Task: estimate the HSE result for Li2Ba2ZrS5 in C2/m.
Answer: theoretical minimum direct band gap 2.246 eV

Q: What does r²SCAN give for the (001) tetragonal FeZn₂ surface in #141 (d_slab = 16.3 Å)?
A: The specific surface energy is 1.90 J m⁻².